Simulation summary

DFT-PBEsol predicts that rhombohedral Cu6Zn (R-3m) ((0001) biaxial strain, ε = -1.5%) has a lattice constant a of 2.515 Å, a lattice constant c of 43.83 Å, a density of 9.271 g/cm³, a mean distance to the nearest neighbour of 2.515 Å, a shortest distance from Zn to its first shell of neighbours of 2.515 Å and a longest distance from Zn to its first shell of neighbours of 2.596 Å. PBE+U predicts that triclinic Na2CoC2O6 (P-1) has a largest spin moment on one atom of 2.750 μB.